Computed values

In4P3As in No. 121 was studied in revTPSS, where its electron effective mass equals 0.04 m0. B2 IrAl in No. 221 was studied in LAK, where its V/N equals 13.5 Å³/atom. Within DFT-PBEsol, half-Heusler titanium cobalt antimonide is found to have a calculated direct gap Eg,dir of 1.792 eV. cesium sodium fluoride (Cs3NaF4) in No. 221 was studied in DFT-PBE, where its electron effective mass equals 0.53 m0.